H2O adsorbed on dehydrated a-SiO2 with strained, exposed Si sites and a free OH density of 1.4 nm⁻², coverage 0.69 per nm², reacted: split into OH (on Si) and H (on O), 1 O-H bond opened by RPBE-D3//r2SCAN+rVV10 (remark: the same calculation in r2SCAN+rVV10 missed its lab check; one small patch, and a learned potential made the glass; the surface is metastable, as it has a lower form; other products may be lower) -> reactive chemisorption energy, gas-phase reference (negative = exothermic) -1.67 eV
HfCp2Me2 adsorbed on Ru(0001), with a quarter layer of O in hcp hollows (2×2), coverage 0.99 per nm², reacted: split into HfC11H13 (on O) and CH3 (on Ru), 1 Hf-C bond opened by r2SCAN+rVV10 (remark: not checked against measurements; other products may be lower) -> reactive chemisorption energy, gas-phase reference (negative = exothermic) -2.64 eV
SiHMe3 adsorbed on bare RuAl(110), coverage 1.00 per nm², reacted: split into SiC2H6 (on Ru), H (on Ru) and CH3 (on Ru), 1 Si-H and 1 Si-C bonds opened by rev-vdW-DF2 (remark: the same calculation in r2SCAN+rVV10 missed its lab check; other products may be lower) -> reactive chemisorption energy, gas-phase reference (negative = exothermic) -2.22 eV
HCl adsorbed on fluorinated monoclinic HfO2(001), with 7.6 bridging F per nm², coverage 0.95 per nm², reacted: split into Cl (on Hf) and H (on O), 1 Cl-H bond opened by RPBE-D3//r2SCAN+rVV10 (remark: not checked against measurements; one of several forms of this termination; the surface is metastable, as it has a lower form) -> reactive chemisorption energy, gas-phase reference (negative = exothermic) -1.04 eV
SF4 adsorbed on Ir(111), with a quarter layer of O in fcc hollows (2×2), coverage 0.98 per nm², reacted: split into SOF2 (with O from the surface, on Ir) and 2 × F (on Ir), 2 S-F bonds opened by r2SCAN+rVV10 (remark: not checked against measurements; other products may be lower) -> reactive chemisorption energy, gas-phase reference (negative = exothermic) -2.18 eV
HBr/β-Si3N4(0001) (clean surface), coverage 0.67 per nm², reacted: split into Br (on Si) and H (on N), 1 Br-H bond opened by ωB97M-V//r2SCAN+rVV10 (remark: not checked against measurements; the surface is metastable, as it has a lower form; other products may be lower) -> reactive chemisorption energy, gas-phase reference (negative = exothermic) -3.57 eV
HCl adsorbed on fluorinated bixbyite In2O3(111), with 10.1 F per nm², coverage 0.56 per nm², reacted: split into Cl (on In) and H (on F), 1 Cl-H bond opened by rev-vdW-DF2//r2SCAN+rVV10 (remark: not checked against measurements; one of several forms of this termination; other products may be lower) -> reactive chemisorption energy, gas-phase reference (negative = exothermic) -0.97 eV
N2O on 1 ML H-capped Si(111) (one H atop each top Si), coverage 0.87 per nm², reacted: split into N2 (unbound) and O (on Si), 1 N-O bond opened by HSE06-D3//r2SCAN+rVV10 (remark: not checked against measurements; other products may be lower) -> reactive chemisorption energy, gas-phase reference (negative = exothermic) -3.72 eV
SiMe3F adsorbed on bare Mo(110), coverage 0.89 per nm², reacted: split into SiC2H6F (on Mo) and CH3 (on Mo), 1 Si-C bond opened by vdW-DF2 (remark: the same calculation in r2SCAN+rVV10 missed its lab check; other products may be lower) -> reactive chemisorption energy, gas-phase reference (negative = exothermic) -0.12 eV
GaMe3 adsorbed on bare α-Al2O3(0001), coverage 0.73 per nm², reacted: split into GaCH3 (on O) and 2 × CH3 (on Al), 2 Ga-C bonds opened by HSE06-D3//r2SCAN+rVV10 (remark: not checked against measurements; other products may be lower) -> reactive chemisorption energy, gas-phase reference (negative = exothermic) -3.14 eV
RuCp2 adsorbed on bare TiN(111), ending in Ti, coverage 1.08 per nm², reacted: split into RuC10H8 (on Ti) and 2 × H (on Ti), 2 Ru-C and 2 C-H bonds opened by vdW-DF2 (remark: the same calculation in r2SCAN+rVV10 missed its lab check; other products may be lower) -> reactive chemisorption energy, gas-phase reference (negative = exothermic) -5.47 eV
ClF3 adsorbed on bare β-Ga2O3(010), coverage 0.73 per nm², reacted: split into Cl (on O) and 3 × F (on Ga), 3 Cl-F bonds opened by r2SCAN+rVV10 (remark: not checked against measurements; the surface is metastable, as it has a lower form; other products may be lower) -> reactive chemisorption energy, gas-phase reference (negative = exothermic) -6.55 eV
2,2,6,6-tetramethyl-3,5-heptanedione (enol) adsorbed on Si0.5Ge0.5(100)-(2×1), with one H on each dimer atom, coverage 0.41 per nm², reacted: C11H21O2 (with H from the surface, on Si) by r2SCAN+rVV10 (remark: not checked against measurements; one random arrangement of the alloy; other products may be lower) -> reactive chemisorption energy, gas-phase reference (negative = exothermic) -1.36 eV
HF adsorbed on bare hexagonal La2O3(0001), coverage 0.83 per nm², reacted: split into F (on La) and H (on O), 1 F-H bond opened by RPBE-D3//r2SCAN+rVV10 (remark: not checked against measurements) -> reactive chemisorption energy, gas-phase reference (negative = exothermic) -1.24 eV
GeCl4/Co(0001), clean surface, coverage 1.19 per nm², reacted: split into Ge (on Co) and 4 × Cl (on Co), 4 Ge-Cl bonds opened by r2SCAN+rVV10 (remark: this method missed its lab check) -> reactive chemisorption energy, gas-phase reference (negative = exothermic) -5.18 eV
HCl/hydroxylated m-ZrO2(-111), bridging OH density 4.5 nm⁻², coverage 0.75 per nm², reacted: split into Cl (on Zr) and H (on O), 1 Cl-H bond opened by rev-vdW-DF2//r2SCAN+rVV10 (remark: not checked against measurements) -> reactive chemisorption energy, gas-phase reference (negative = exothermic) -1.64 eV
SiF4 adsorbed on bare NiSi(010), in the setting Pnma, whose b is the shortest axis, coverage 0.89 per nm², reacted: split into SiF3 (on Si) and F (on Si), 1 Si-F bond opened by r2SCAN+rVV10 (remark: not checked against measurements; the thin slab distorts; the surface is metastable, as it has a lower form; other products may be lower) -> reactive chemisorption energy, gas-phase reference (negative = exothermic) -1.39 eV
HF on clean amorphous InGaZnO4, coverage 0.86 per nm², reacted: split into F (on In and Zn) and H (on O), 1 F-H bond opened by RPBE-D3//r2SCAN+rVV10 (remark: not checked against measurements; one small patch, and a learned potential made the glass; other products may be lower) -> reactive chemisorption energy, gas-phase reference (negative = exothermic) -1.14 eV
Zr(NMe2)4 adsorbed on 4H-SiC(0001), with one OH on each top Si atom, coverage 1.02 per nm², reacted: ZrC8H26N4 (with H2 from the surface, on O) by HSE06-D3//r2SCAN+rVV10 (remark: not checked against measurements; an idealized termination; other products may be lower) -> reactive chemisorption energy, gas-phase reference (negative = exothermic) -2.63 eV
TMGa/Pt(111) (clean surface), coverage 0.94 per nm², reacted: split into GaCH3 (on Pt) and 2 × CH3 (on Pt), 2 Ga-C bonds opened by vdW-DF2 (remark: the same calculation in r2SCAN+rVV10 missed its lab check) -> reactive chemisorption energy, gas-phase reference (negative = exothermic) -2.79 eV
(CH3)2AlCl adsorbed on Ge(100)-(2×1) with each dimer atom bonded to a single Cl, coverage 0.78 per nm², reacted: split into AlCH3Cl2 (with Cl from the surface, on Cl) and CH3 (on Ge), 1 Al-C bond opened by r2SCAN+rVV10 (remark: not checked against measurements; counts from the monomer, though the vapour can be largely dimers; other products may be lower) -> reactive chemisorption energy, gas-phase reference (negative = exothermic) -1.65 eV